Calculated properties

compound  space group  functional  remark  result
BaErCuS₃  Cmcm  HSE06  4f levels left out  computed bandgap energy 2.00 eV
β-LiPb  Pm-3m  r²SCAN+rVV10, with faces that PET-OMat relaxed and DFT didn't  -  formation energy of a 5 nm nanoparticle (slabs relaxed with an MLIP only) -0.238 eV per atom